crystal & system & method & remark & result \\
\hline
amorphous In-Zn-O with In:Zn = 1:3 & In atom (with a share of the trapped electrons; neighbours O at 2.12, 2.14, 2.23 and 2.27 Å; nearest metal Zn at 2.65 Å; 2.04 Å from the defect) at an O vacancy holding one H (charge -1; as H on metal; the missing O was bonded to 1 In and 3 Zn; nearest metals Zn at 1.5 Å, Zn at 1.8 Å, In at 2.0 Å, Zn at 2.5 Å and Zn at 3.1 Å) & r2SCAN meta-GGA & such values missed their lab check, which had only other elements; a learned potential made the glass; it may ionize in a larger cell; metals trap two of the electrons, and in HSE06 such forms are almost never as stable as charge +1 & ¹¹⁵In NQCC (C_Q) -201 MHz; EFG asymmetry parameter η 0.68 \\
a-InGaZnO$_4$ obtained at a quenching rate of 270 K ps⁻¹ & In atom (bonded to 5 O at 2.08 to 2.25 Å), quenched sample no. 5, free of defects & r2SCAN with semicore states & such values missed their lab check, which had only other elements; a learned potential made the glass & ¹¹⁵In NQCC (C_Q) 276 MHz \\